Simulation summary

Y2CS (R3m), (11-20) plane strained biaxially by -0.75%
functional: GLLB-SC
calculated minimum vertical band gap: 1.332 eV